{"formula": "amorphous As2Se3", "case": "reaction As-Se + H2O → As-OH + H-Se of one molecule with one As-Se bond, at one 2.52 Å bond picked for a low transition state, with the attacked As bonded to 3 Se, and the leaving Se to 2 As at an angle of 87° to the bond, at the transition state", "xc": "r2SCAN+rVV10", "remark": "a learned potential made the glass", "magnitude of the imaginary frequency with all other glass atoms fixed [cm⁻¹]": 648, "distance of the departing selenium atom from the attacked arsenic atom [angstrom]": 3.20, "d(As–O) between the attacked atom and the O from the molecule [angstrom]": 1.92, "r(O_mol···H_transferred) [angstrom]": 1.35, "distance of the transferred hydrogen atom from the leaving selenium atom [angstrom]": 1.66}
{"formula": "amorphous In-Ga-Zn-O (In:Ga:Zn = 1:1:2)", "case": "In atom (with a share of the trapped electrons; neighbours O at 2.11, 2.15, 2.42 and 2.63 Å; nearest metal Zn at 2.56 Å; 1.63 Å from the defect) at an O vacancy (charge 0; the missing O was bonded to 1 In and 3 Zn; nearest metals In at 1.6 Å, Zn at 1.8 Å, Zn at 2.3 Å, Zn at 2.4 Å and Ga at 3.6 Å)", "xc": "DFT-r2SCAN", "remark": "a learned potential made the glass", "change in atomic-sphere s occupancy Δns (same atom, with the defect minus without)": 0.20}
{"formula": "SiH3 adsorbed on bare C54-TiSi2(001)", "case": "coverage 0.64 per nm², intact", "xc": "RPBE", "remark": "not checked against measurements; the thin slab distorts; the surface is metastable, as it has a lower form", "energy of adsorption, negative when adsorption is favorable [eV]": -2.25}
{"formula": "rutile TiO2 with 1 Si for Ti in 8 formula units", "case": "(110) film clamped to the lattice of RuO2, space group P1, the ideal rutile cell's axes a ≤ b", "xc": "DFT-PBEsol", "remark": "the same calculation in PBEsol on the r2SCAN+rVV10 structure missed its lab check; for one orientation of the dopants", "electronic dielectric constant along a": 6.88, "clamped-ion permittivity along the b axis": 6.89, "high-frequency dielectric constant along c": 7.73}
{"formula": "amorphous SiO2 with one OH group to six Si (modelled as Si36O75H6)", "case": "one N2 molecule", "xc": "r2SCAN+rVV10", "remark": "not checked against measurements; the glass is a bond-switching model", "solution energy at the most stable site (relative to the free gas, negative if bound, median of 5 cells) [eV]": -0.29, "ZPE-corrected solution energy at the most stable site (relative to the free gas, negative if bound, median of 5 cells) [eV]": -0.27}
{"formula": "uncovered monoclinic ZrO2 (-111)", "case": "ligand transfer O* + NbF5 → O-NbF4* + F*, which hands F to a top Zr atom (originally bonded to 6 O), in-plane supercell area: 1.33 nm2", "xc": "transition-state theory on r2SCAN+rVV10", "remark": "not checked against measurements; a higher saddle may lie on the way", "log10 k_ads→TS (s⁻¹) at 150 °C, adsorbed state as reactant": 7.2, "log10 k_ads→TS (s⁻¹) at 250 °C, adsorbed state as reactant": 8.2, "log10 k_ads→TS (s⁻¹) at 350 °C, adsorbed state as reactant": 8.9}
{"formula": "the reaction Al(CH3)Cl2* → Al(CH3)Cl* + Cl* on Al-terminated θ-CuAl2(001)", "xc": "harmonic transition-state theory on r2SCAN+rVV10//rev-vdW-DF2", "remark": "the same calculation in rev-vdW-DF2 missed its lab check on barriers", "200 °C forward rate constant, log10(k/s⁻¹)": 9.4, "300 °C forward rate constant, log10(k/s⁻¹)": 10.1, "400 °C forward rate constant, log10(k/s⁻¹)": 10.5, "log10 of the reverse rate coefficient in s⁻¹ per surface site at 300 °C, for unit coverages of the reacting species": 10.5, "log10 of the reaction probability per incident gas molecule at 300 °C": 0.0}
{"formula": "SiH3SiH2 adsorbed on Si-terminated tetragonal MoSi2(112)", "xc": "rev-vdW-DF2", "remark": "this method missed its lab check", "energy of formation from SiH4(g) and H2(g) [eV]": -0.91}
{"formula": "Nb", "sg": "Im-3m, No. 229", "case": "Au_Nb defect", "xc": "DFT-PBEsol", "remark": "this method missed its lab check", "Ω_rel [Å3]": -1.7}
{"formula": "wurtzite AlN with 8.33% In on the cation sublattice", "case": "(0001) epitaxial film, -1% biaxial strain, alloy modeled by one Al44In4N48 SQS, polarization reversal of 48 formula units along the lowest path found without constraints", "xc": "r2SCAN+rVV10", "remark": "not checked against measurements", "ferroelectric switching energy barrier [meV per formula unit]": 97.5}
{"formula": "the reaction CH3C(CH2)C(CH2)CH2* → CH2C(CH2)C(CH2)CH2* + H* on Ru/Si-terminated CsCl-type RuSi(110)", "xc": "rev-vdW-DF2", "remark": "this method missed its lab check", "reaction barrier measured from the adsorbed reactant [eV]": 0.92}
{"formula": "step HBr* + O* → OH* + Br* on the (110) facet of Mo", "xc": "rev-vdW-DF2", "remark": "this method missed its lab check", "activation energy relative to the separately adsorbed reactants [eV]": 0.02}
{"formula": "Si2Cl6 adsorbed on the Ru(0001)(2×2)-O surface with O in hcp hollows at 1/4 ML", "case": "non-dissociative adsorption, θ = 0.99 nm⁻²", "xc": "r2SCAN+rVV10", "remark": "at best metastable, as a reacted form is lower in r2SCAN+rVV10", "net Bader charge of the adsorbate [e]": 0.07, "adsorbate-induced work-function shift, Δφ [eV]": 0.34}
{"formula": "amorphous In-Ga-Zn-O (In:Ga:Zn = 4:1:1)", "case": "O atom (bonded to 3 In; to 3 In and 1 Ga without the defect; 2.80 Å from the defect) at an O vacancy (charge 0; the missing O was bonded to 1 In and 2 Ga; nearest metals Ga at 1.4 Å, In at 1.9 Å, Ga at 2.0 Å, In at 3.5 Å and In at 3.6 Å)", "xc": "HSE06 on r2SCAN geometries", "remark": "such values missed their lab check; a learned potential made the glass", "C_Q(¹⁷O) [MHz]": 3.35}
{"formula": "Al2O3 (amorphous)", "case": "reaction Al-O + NH3 → Al-NH2 + H-O of one molecule with one Al-O bond, one scissile bond of 1.83 Å selected for a low-lying transition state, with 5 O around the target Al and 3 Al around the leaving O, whose other bonds are at 118° and 148° to it", "xc": "rev-vdW-DF2 on r2SCAN+rVV10 geometries", "remark": "barely checked against measurements; a learned potential made the glass; other bonds change too; probably about 0.2 eV too low, to judge by coupled cluster on molecules; the search is unsure in glasses with a metal; includes a lasting rearrangement of the glass", "TS energy (relative to the isolated molecule and bare glass) [eV]": 0.46}
{"formula": "gas-phase reaction Al(SMe)3 → Al(SMe)2 + SMe", "xc": "PBE0-D3(BJ)", "remark": "not checked against measurements", "BDE at 298 K [kJ/mol]": 354.2, "entropy of reaction at 298 K and 1 bar [J/(mol K)]": 181}
{"formula": "gas-phase reaction SeMe(OiPr) → SeMe + OiPr", "xc": "r2SCAN-D4//PBE0-D3(BJ)", "remark": "not checked against measurements", "BDE at 298 K [kJ/mol]": 210.8}
{"formula": "unsupported 6-cation-layer (001) slab cleaved from ferroelectric o-Hf0.5Zr0.5O2 (Pca21)", "case": "c-axis polarization, Hf and Zr occupying alternate planes, 1×2 lateral cell, adsorbed OH⁻ on the positive face and H⁺ on the negative face, each at a coverage of 3 per 53 Å²", "xc": "r2SCAN+rVV10", "remark": "the same calculation in HSE06 missed its lab check; sensitive to the arrangement of H; the k-mesh can miss a band edge", "ionisation potential from the bulk valence band maximum at the positively polarised face [eV]": 7.37, "IP (bulk VBM, P⁻ surface) [eV]": 6.71}
{"formula": "Er-doped m-ZrO2 (P21/c), 6.25 cat% Er, with 1.56% compensating O vacancies", "case": "stress-free, Zr30Er2O63 SQS supercell, one configuration", "xc": "DFT (LDA)", "remark": "not checked against measurements", "relative energy (polar Pca2_1 phase = 0) [meV per formula unit]": -30.5}
{"formula": "organosilicate glass (SiCOH) with CH2 as a quarter of its bridges (modelled as Si32C16O48H32)", "case": "reaction Si-O + H2 → Si-H + H-O of one molecule with one Si-O bond, at one 1.62 Å bond picked for a low product, with the attacked Si bonded to 4 O, and the leaving O to 2 Si at an angle of 162° to the bond", "xc": "r2SCAN on r2SCAN+rVV10 geometries", "remark": "barely checked against measurements; the glass is a bond-switching model; probably about 0.2 eV too low, to judge by coupled cluster on molecules", "TS energy (relative to the isolated molecule and bare glass) [eV]": 2.46, "activation energy relative to the molecule's lowest-energy state next to the bond [eV]": 2.46}
{"formula": "cleavage of adsorbed cyclo[CH(SiCl)CHCHCHCH] into adsorbed cyclopentadienyl and adsorbed SiCl on the mixed Co/Si-terminated CoSi(100) surface", "xc": "rev-vdW-DF2", "remark": "not checked against measurements", "ΔrE for separately adsorbed species [eV]": 0.26}
{"formula": "amorphous In-Zn oxide (In:Zn = 1:3)", "case": "In atom (neighbours O at 2.13, 2.17, 2.18, 2.19 and 2.24 Å; nearest metal Zn at 3.06 Å; 4.44 Å from the defect) at an O vacancy (charge +1; the missing O was bonded to 1 In and 3 Zn; nearest metals In at 1.9 Å, Zn at 2.0 Å, Zn at 2.1 Å, Zn at 2.3 Å and Zn at 3.4 Å)", "xc": "DFT-r2SCAN", "remark": "not checked against measurements; a learned potential made the glass; it may ionize in a larger cell; this method's Ga and In couplings were 30 to 70% too small in two measured radicals; the isotropic part lacks core polarization; this form is never the stable one in HSE06", "¹¹⁵In isotropic hyperfine coupling constant [MHz]": 76.3, "¹¹⁵In HFCC (smallest-magnitude principal component) [MHz]": 75.1, "second-strongest principal hyperfine coupling to the indium-115 nucleus [MHz]": 75.7, "strongest principal hyperfine coupling to the indium-115 nucleus [MHz]": 78.3}
{"formula": "isolated neutral Li–Zr diatomic system", "case": "lowest-lying state found, classical elastic scattering, repulsive part of the interaction, vs. relative kinetic energy", "xc": "scalar-relativistic Hartree-Fock", "remark": "not checked against measurements", "momentum-transfer cross section at 100 eV [Å²]": 2.09, "momentum-transfer cross section at 300 eV [Å²]": 1.04, "momentum-transfer cross section at 1000 eV [Å²]": 0.436, "momentum-transfer cross section at 3000 eV [Å²]": 0.160}
{"formula": "β-Si3N4(0001) with surface densities of 6.0 nm⁻² for NH2 and 6.0 nm⁻² for NH", "case": "band of the N-Si stretch of SiH3 bonded to N (mixed with the Si-N stretch of NH bonded to two Si; one mode per cell) at the reacting site after the step N-H* + SiH3(NiPr2) → N-SiH3* + HNiPr2, slab model with a cell area of 1.5 nm²", "xc": "rev-vdW-DF2", "remark": "the product may have lower forms", "average length of the bonds undergoing the stretching vibration [angstrom]": 1.720}
{"formula": "gas-phase dissociative ionization e⁻ + Hdmap → (CH3)2NCH2C(CH3)OH + H⁺ + 2 e⁻", "case": "parent molecule: 1-dimethylamino-2-propanol", "xc": "PBE0-D3(BJ)//ωB97X-D3(BJ)", "Eth (thermochemical, 0 K) [eV]": 17.31}
{"formula": "monoclinic HfO2", "sg": "P2_1/c, No. 14", "case": "P_i defect", "xc": "r2SCAN with HSE06 band edges", "remark": "a lower state may be missing; an unsure finite-size correction; the host's gap may be too narrow", "(3+/5+) thermodynamic transition level above the valence band edge [eV]": 1.60, "(3+/5+) thermodynamic transition level below the conduction band edge [eV]": 4.08}
{"formula": "isolated neutral Ge–Tl diatomic system", "case": "projectile: Ge, target: Tl at rest, energy: lab frame, scattering: classical, potential: repulsive part, state: lowest found", "xc": "scalar-relativistic r2SCAN", "remark": "not checked against measurements", "nuclear stopping cross section at 136 eV [eV Å²]": 255, "nuclear stopping cross section at 407 eV [eV Å²]": 501, "nuclear stopping cross section at 1355 eV [eV Å²]": 951, "nuclear stopping cross section at 4066 eV [eV Å²]": 1570}
{"formula": "clean Al(111)", "case": "Hf atom (bonded to 4 N, and to 2 Al of the surface) of intact adsorbed Hf(NMe2)4, adsorbed at an areal density of 0.91/nm²", "xc": "r2SCAN+rVV10", "shortest Hf–N bond length [angstrom]": 2.03, "maximum Hf–N bond length [angstrom]": 2.35, "hafnium–aluminum bond distance to the surface [angstrom]": 3.12, "vertical distance above the highest heavy atom of the adsorbate-free surface [angstrom]": 2.9}
{"formula": "α-quartz SiO2(0001) with a geminal silanol density of 9.7 nm⁻²", "case": "surface O atom (bonded to H and Si, and to Mo of the adsorbate; donating an H bond to O; 0.2 Å above the adsorbate-free surface's top heavy atom) beside intact adsorbed MoOCl4, adsorbed at an areal density of 0.70/nm²", "xc": "PBEsol ΔSCF on r2SCAN+rVV10 geometries", "remark": "its lab check passed, but had no case like this", "binding energy Eb of the oxygen 1s level with respect to the vacuum level of the surface without adsorbates (calibrated to one measured line) [eV]": 538.57, "binding energy offset of the oxygen 1s photoemission peak from the substrate's own peak [eV]": 0.59}
{"formula": "2×1-reconstructed silicon (100) surface with each dimer capped by one NH2 and one H, every NH2 at the same end along the row", "case": "reaction N-H* + MgCp2 → N-Mg(C5H5)* + CpH (first ligand exchange), computational cell spanning 1.18 nm^2", "xc": "HSE06-D3(BJ)//r2SCAN+rVV10", "remark": "its k-points omit Γ, so the gap may be too wide", "slab LUMO energy relative to vacuum after the reaction step (any gaseous product removed) [eV]": -3.23}
{"formula": "the gas-phase addition VOCl3 + HCl → V(OH)Cl4", "xc": "PW6B95-D3(BJ)//ωB97X-D3(BJ)", "remark": "not checked against measurements", "heat of reaction ΔH at 298 K [kJ/mol]": 80.5}
{"formula": "w-AlN", "case": "O_i defect, defects of charge -2 at 1×10²⁰ cm⁻³, no scattering by free electrons or holes, mean over crystal directions", "xc": "HSE06 (partly with r2SCAN force constants) + T-matrix and Boltzmann transport", "remark": "the same calculation in r2SCAN missed its lab check on dopants that give free carriers; the defect's scattering is probably a little low", "thermal conductivity (lattice part, 200 K) [W/m·K]": 166, "thermal conductivity (lattice part, 400 K) [W/m·K]": 95.6, "thermal conductivity (lattice part, 600 K) [W/m·K]": 70.6}